{"formula": "diamond cubic Si", "sg": "Fd-3m", "case": "Au on Si's site next to Bi on Si's site, net spin 0 μB at charge 0 and 1 μB at charge -1", "xc": "DD-r²SCAN + one-dimensional multiphonon theory with HSE06 coupling", "remark": "the spin is unsure; other routes probably dominate; such values missed their lab check badly, and real capture can be far faster", "direct multiphonon capture cross-section at 300 K (electron capture at charge 0) [cm²]": 6.6e-20}
{"formula": "monoclinic HfO2", "sg": "P21/c", "case": "Sn on Hf's site next to Ta on Hf's site, net spin 0 μB at charge -1 and 1 μB at charge -2, in a metastable form at charge -1", "xc": "DD-r²SCAN + one-dimensional multiphonon theory with HSE06 coupling", "remark": "such values missed their lab check badly, and real capture can be far faster", "direct multiphonon capture cross-section at 300 K (electron capture at charge -1) [cm²]": 2.5e-16}
{"formula": "4H-SiC", "case": "Ge_{Si}-Hᵢ pair, Si site with quasi-cubic stacking, spin magnetic moments of 0 μB in the +1 charge state and 1 μB in the 0 charge state, with the +1 state in a metastable atomic configuration", "xc": "HSE06 + one-dimensional multiphonon theory", "remark": "one charge is never the lowest (negative U); one vibration describes it poorly; such values missed their lab check badly, and real capture can be far faster", "direct multiphonon capture cross-section at 300 K (hole capture at charge 0) [cm²]": 3.1e-16, "direct multiphonon capture cross-section at 150 K (hole capture at charge 0) [cm²]": 4.2e-16, "direct multiphonon capture cross-section at 450 K (hole capture at charge 0) [cm²]": 2.6e-16, "direct multiphonon capture coefficient at 300 K (hole capture at charge 0) [cm³/s]": 2.8e-09, "activation energy of the capture cross-section near 300 K (hole capture at charge 0) [eV]": -0.01}
{"formula": "zinc-blende GaP", "case": "Pd_{Ga} defect, spin magnetic moments of 2 and 3 μB in charge states +1 and 0, respectively", "xc": "r²SCAN + one-dimensional multiphonon theory with HSE06 coupling", "remark": "the spin is unsure; from an extrapolated curve; such values missed their lab check badly, and real capture can be far faster", "direct multiphonon capture cross-section at 300 K (hole capture at charge 0) [cm²]": 3e-14}
{"formula": "c-In₂O₃", "case": "Co_{In} defect, In site with 6 O ligands, mean bond length 2.18 Å, net spin moment 4 μB when the charge is 0 and 3 μB when it is -1", "xc": "HSE06 + one-dimensional multiphonon theory", "remark": "the carrier changes its orbital on the way; a real capture probably passes through an excited state; the host also self-traps holes; from an extrapolated curve; other routes probably dominate; such values missed their lab check badly, and real capture can be far faster", "direct multiphonon capture cross-section at 300 K (hole capture at charge -1) [cm²]": 1.1e-16, "direct multiphonon capture cross-section at 150 K (hole capture at charge -1) [cm²]": 5.1e-17, "direct multiphonon capture cross-section at 450 K (hole capture at charge -1) [cm²]": 3.7e-16, "direct multiphonon capture coefficient at 300 K (hole capture at charge -1) [cm³/s]": 5.9e-10, "activation energy of the capture cross-section near 300 K (hole capture at charge -1) [eV]": 0.06}
{"formula": "cubic Sc2O3", "sg": "Ia-3", "case": "N on O's site, net spin 1 μB at charge +2 and 0 μB at charge +1", "xc": "HISS + one-dimensional multiphonon theory with HSE06 coupling", "remark": "such values missed their lab check badly, and real capture can be far faster", "direct multiphonon capture cross-section at 300 K (hole capture at charge +1) [cm²]": 1.8e-20}
{"formula": "wurtzite BeO", "sg": "P63mc", "case": "interstitial H, net spin 0 μB at charge +1 and 1 μB at charge 0, in a metastable form at charge 0", "xc": "DD-r²SCAN + one-dimensional multiphonon theory with HSE06 coupling", "remark": "one charge is never the lowest (negative U); the carrier changes its orbital on the way; from an extrapolated curve; near or past the s-wave limit, so it only shows fast capture; such values missed their lab check badly, and real capture can be far faster", "direct multiphonon capture cross-section at 300 K (electron capture at charge +1) [cm²]": 7.6e-13}
{"formula": "sapphire (Al₂O₃)", "case": "C_{O} defect, spin magnetic moments of 0 and 1 μB in charge states +4 and +3, respectively", "xc": "DD-r²SCAN + one-dimensional multiphonon theory with HSE06 coupling", "remark": "it has rearranged away from the named sites; the same atoms are lower as another defect; an unsure charge correction; the repulsion is overstated; such values missed their lab check badly, and real capture can be far faster", "direct multiphonon capture cross-section at 300 K (hole capture at charge +3) [cm²]": 1.5e-22}
{"formula": "ordered Hf₀.₅Zr₀.₅O₂", "sg": "Pc", "case": "S_{O} defect, at an O site coordinated by 1 Hf and 2 Zr (mean distance 2.11 Å), magnetic moment 0 μB in charge state 0 and 1 μB in charge state -1, metastable configuration in charge state 0", "xc": "HSE06 + one-dimensional multiphonon theory", "remark": "from an extrapolated curve; near or past the s-wave limit, so it only shows fast capture; such values missed their lab check badly, and real capture can be far faster", "direct multiphonon capture cross-section at 300 K (electron capture at charge 0) [cm²]": 2.6e-14, "direct multiphonon capture cross-section at 150 K (electron capture at charge 0) [cm²]": 3.6e-14, "direct multiphonon capture cross-section at 450 K (electron capture at charge 0) [cm²]": 2.3e-14, "direct multiphonon capture coefficient at 300 K (electron capture at charge 0) [cm³/s]": 2.3e-07, "activation energy of the capture cross-section near 300 K (electron capture at charge 0) [eV]": -0.01}
{"formula": "monoclinic Ga₂O₃", "case": "Hf_{Ga}-Vac_{Ga} pair, at Ga sites with 4 O neighbors (average 1.84 Å) and 4 O neighbors (average 1.84 Å), spin moment 2 μB in the +2 charge state and 1 μB in the +1 charge state", "xc": "r²SCAN + one-dimensional multiphonon theory with HSE06 coupling", "remark": "the spin is unsure; one charge is never the lowest (negative U); the pair isn't bound at some charges; one vibration describes it poorly; the host also self-traps holes; other routes probably dominate; the repulsion is overstated; such values missed their lab check badly, and real capture can be far faster", "direct multiphonon capture cross-section at 300 K (hole capture at charge +1) [cm²]": 1.7e-23}
{"formula": "InGaZnO4", "sg": "P2/m", "case": "N on O's site next to Zn on Ga's site, with its cations ordered, on the O site with 2 Ga + 2 Zn neighbours at a mean 1.99 Å, net spin 2 μB at charge +2 and 1 μB at charge +1, in a metastable form at charge +1", "xc": "HISS + one-dimensional multiphonon theory with HSE06 coupling", "remark": "one charge is never the lowest (negative U); other routes probably dominate; such values missed their lab check badly, and real capture can be far faster", "direct multiphonon capture cross-section at 300 K (electron capture at charge +2) [cm²]": 1.8e-16}
{"formula": "wurtzite ZnO", "case": "Mg_{Zn}-Vac_{O} pair, spin magnetic moments of 1 and 0 μB in charge states +1 and 0, respectively", "xc": "HISS + one-dimensional multiphonon theory with HSE06 coupling", "remark": "one charge is never the lowest (negative U); the pair isn't bound at some charges; other routes probably dominate; such values missed their lab check badly, and real capture can be far faster", "direct multiphonon capture cross-section at 300 K (hole capture at charge 0) [cm²]": 1.7e-20}
{"formula": "anatase (TiO₂)", "case": "N_{O} defect, spin state with total moment 2 μB for defect charge +3 and 1 μB for defect charge +2, metastable form of the defect at charge +3", "xc": "HSE06 + one-dimensional multiphonon theory", "remark": "one charge is never the lowest (negative U); one vibration describes it poorly; the host also self-traps holes; such values missed their lab check badly, and real capture can be far faster", "direct multiphonon capture cross-section at 300 K (hole capture at charge +2) [cm²]": 3.2e-17, "direct multiphonon capture cross-section at 150 K (hole capture at charge +2) [cm²]": 1.2e-17, "direct multiphonon capture cross-section at 450 K (hole capture at charge +2) [cm²]": 4.7e-17, "direct multiphonon capture coefficient at 300 K (hole capture at charge +2) [cm³/s]": 3.1e-10, "activation energy of the capture cross-section near 300 K (hole capture at charge +2) [eV]": 0.03}
{"formula": "wurtzite AlN", "case": "Zn_{Al}-Vac_{N} pair, spin magnetic moments of 1 and 0 μB in charge states +1 and 0, respectively", "xc": "DD-r²SCAN + one-dimensional multiphonon theory with HSE06 coupling", "remark": "from an extrapolated curve; depends on where the coupling is taken; such values missed their lab check badly, and real capture can be far faster", "direct multiphonon capture cross-section at 300 K (hole capture at charge 0) [cm²]": 5.4e-18}
{"formula": "hexagonal La₂O₃", "case": "Fe_{La} defect, spin magnetic moments of 4 and 3 μB in charge states -1 and -2, respectively", "xc": "HSE06 + one-dimensional multiphonon theory", "remark": "it has rearranged away from the named sites; the carrier changes its orbital on the way; a real capture probably passes through an excited state; one vibration describes it poorly; from an extrapolated curve; such values missed their lab check badly, and real capture can be far faster", "direct multiphonon capture cross-section at 300 K (electron capture at charge -1) [cm²]": 6.1e-18, "direct multiphonon capture cross-section at 150 K (electron capture at charge -1) [cm²]": 2e-20, "direct multiphonon capture cross-section at 450 K (electron capture at charge -1) [cm²]": 6.1e-17, "direct multiphonon capture coefficient at 300 K (electron capture at charge -1) [cm³/s]": 7e-11, "activation energy of the capture cross-section near 300 K (electron capture at charge -1) [eV]": 0.17}
{"formula": "low quartz (SiO₂)", "case": "Zr_{Si}-Vac_{Si} pair, spin magnetic moments of 1 and 0 μB in charge states +1 and 0, respectively", "xc": "HISS + one-dimensional multiphonon theory with HSE06 coupling", "remark": "the carrier changes its orbital on the way; from an extrapolated curve; near or past the s-wave limit, so it only shows fast capture; such values missed their lab check badly, and real capture can be far faster", "direct multiphonon capture cross-section at 300 K (hole capture at charge 0) [cm²]": 1.2e-14}
{"formula": "hexagonal GaN", "case": "Li_{Ga}-Sc_{Ga} pair, spin magnetic moments of 2 and 1 μB in charge states 0 and -1, respectively", "xc": "r²SCAN + one-dimensional multiphonon theory with HSE06 coupling", "remark": "the spin is unsure; from an extrapolated curve; near or past the s-wave limit, so it only shows fast capture; such values missed their lab check badly, and real capture can be far faster", "direct multiphonon capture cross-section at 300 K (hole capture at charge -1) [cm²]": 1.8e-13}
{"formula": "tetragonal rutile SnO₂", "case": "Al_{Sn} defect, spin magnetic moments of 1 and 0 μB in charge states 0 and -1, respectively", "xc": "HSE06 + one-dimensional multiphonon theory", "remark": "the carrier changes its orbital on the way; from an extrapolated curve; near or past the s-wave limit, so it only shows fast capture; such values missed their lab check badly, and real capture can be far faster", "direct multiphonon capture cross-section at 300 K (hole capture at charge -1) [cm²]": 1.4e-12, "direct multiphonon capture cross-section at 150 K (hole capture at charge -1) [cm²]": 2.7e-12, "direct multiphonon capture cross-section at 450 K (hole capture at charge -1) [cm²]": 9e-13, "direct multiphonon capture coefficient at 300 K (hole capture at charge -1) [cm³/s]": 1.3e-05, "activation energy of the capture cross-section near 300 K (hole capture at charge -1) [eV]": -0.03}
{"formula": "m-ZrO₂", "case": "Se_{O} defect, O site type: 3 × Zr at mean 2.09 Å, spin polarization 0 μB at q = +2 and 1 μB at q = +1, metastable minimum used for q = +2", "xc": "r²SCAN + one-dimensional multiphonon theory with HSE06 coupling", "remark": "it has rearranged away from the named sites; one charge is never the lowest (negative U); the host also self-traps holes; depends on where the coupling is taken; such values missed their lab check badly, and real capture can be far faster", "direct multiphonon capture cross-section at 300 K (hole capture at charge +1) [cm²]": 4.1e-17}
{"formula": "β-Si₃N₄", "case": "C_{N}-Vac_{N} pair, at N sites with 3 Si neighbors (average 1.74 Å) and 3 Si neighbors (average 1.74 Å), spin moment 0 μB in the -2 charge state and 1 μB in the -3 charge state", "xc": "HSE06 + one-dimensional multiphonon theory", "remark": "the pair isn't bound at some charges; the repulsion is overstated; depends on where the coupling is taken; such values missed their lab check badly, and real capture can be far faster", "direct multiphonon capture cross-section at 300 K (electron capture at charge -2) [cm²]": 2.7e-24, "direct multiphonon capture cross-section at 450 K (electron capture at charge -2) [cm²]": 2.9e-23, "direct multiphonon capture coefficient at 300 K (electron capture at charge -2) [cm³/s]": 3.8e-17, "activation energy of the capture cross-section near 300 K (electron capture at charge -2) [eV]": 0.16}
{"formula": "tetragonal SrTiO₃", "case": "Tc_{Ti} defect, spin magnetic moments of 1 and 2 μB in charge states +2 and +1, respectively", "xc": "HSE06 + one-dimensional multiphonon theory", "remark": "the carrier changes its orbital on the way; depends on the cell's size; may include a distortion of the host itself; from an extrapolated curve; depends on where the coupling is taken; such values missed their lab check badly, and real capture can be far faster", "direct multiphonon capture cross-section at 300 K (hole capture at charge +1) [cm²]": 1.3e-17, "direct multiphonon capture cross-section at 150 K (hole capture at charge +1) [cm²]": 9.8e-18, "direct multiphonon capture cross-section at 450 K (hole capture at charge +1) [cm²]": 1.8e-17, "direct multiphonon capture coefficient at 300 K (hole capture at charge +1) [cm³/s]": 8.6e-11, "activation energy of the capture cross-section near 300 K (hole capture at charge +1) [eV]": 0.02}
{"formula": "diamond-cubic Ge", "case": "Ga_{Ge}-In_{Ge} pair, spin magnetic moments of 1 and 0 μB in charge states -1 and -2, respectively", "xc": "HSE06 + one-dimensional multiphonon theory", "remark": "the pair isn't bound at some charges; from an extrapolated curve; other routes probably dominate; such values missed their lab check badly, and real capture can be far faster", "direct multiphonon capture cross-section at 300 K (hole capture at charge -2) [cm²]": 2.8e-15, "direct multiphonon capture cross-section at 150 K (hole capture at charge -2) [cm²]": 3.5e-16, "direct multiphonon capture cross-section at 450 K (hole capture at charge -2) [cm²]": 8.5e-15, "direct multiphonon capture coefficient at 300 K (hole capture at charge -2) [cm³/s]": 5.3e-08, "activation energy of the capture cross-section near 300 K (hole capture at charge -2) [eV]": 0.08}